First-principles data

At the r2SCAN level, Y3CoIn (space group P-1) shows a largest spin moment within a sphere of 1.30 μB.
According to r2SCAN+U, Ca2HfVO6 (space group P21/c) has an other spins edge below the valence band top of 1.59 eV and an other spins edge above the conduction band bottom of 0.70 eV.
At the r2SCAN+rVV10 level, C16H32N8O4PtS4 (space group P-1) shows a volume of 9 Å³/atom.
At the r2SCAN+rVV10 shifted to the HSE06 gap level, NaZn2InTe4 (space group I-42m) shows a refractive index at long wavelengths of 2.64, an electronic permittivity of 6.96, a refractive index at 589 nm of 3.05, a birefringence at long wavelengths of 0.030, a birefringence at 589 nm of 0.068 and an onset of direct absorption at 1 per μm of 1.97 eV.
According to r2SCAN, Sr2Cu2SbP (space group P-6m2) has a sunlight absorbed by an opaque piece of 61 %, a daylight through a 10 nm film of 24 %, a width of hyperbolic range of 0.00 eV and a mean interband ε2 from 800 to 2500 nm of 0.44.
According to r2SCAN, V3Ni7 (space group C2/m) has a states at the Fermi level of 0.64 per eV per atom.
According to r2SCAN, Sr2Al2Si (space group C2/m) has a mean Bader basin volume (Sr) of 21.8 Å³, a mean Bader basin volume (Al) of 26.9 Å³ and a mean Bader basin volume (Si) of 39.7 Å³.
At the r2SCAN level, AgMnPaS4 (space group Imma) shows a mean electron effective mass of 3.70 m_e.